Computed values

HSE06 on r2SCAN geometries predicts that the metal with the most spin at an O vacancy holding one H (charge 0; with one electron trapped on metals) in amorphous InGaZnO₄ cooled from the melt at 3 K/ps (remark: not checked against measurements; a learned potential made the glass; this method's Ga and In couplings were 30 to 70% too small in two measured radicals; the isotropic part lacks core polarization; such forms are almost never the stable ones; most sites may ionize in a larger cell; some sites aren't minima in HSE06) has an isotropic ¹¹⁵In hyperfine coupling (mean over 6 sites where that is In) of 3207 MHz, an isotropic ¹¹⁵In hyperfine coupling (lowest of 6 sites where that is In) of 1239 MHz, an isotropic ¹¹⁵In hyperfine coupling (highest of 6 sites where that is In) of 7454 MHz and a scatter (1σ) of the isotropic ¹¹⁵In hyperfine coupling (over 6 sites where that is In) of 2250 MHz.